Computed values

According to WC, Nb3Ta3PtAl in R3 has a density of electronic states g(E) within roughly 0.2 eV on either side of the Fermi level of 1.321 states/eV per atom. At the WC level, AlRuLa2O6 in P4/mmm shows a density of electronic states g(E) within roughly 0.2 eV on either side of the Fermi level of 0.355 states/eV per atom.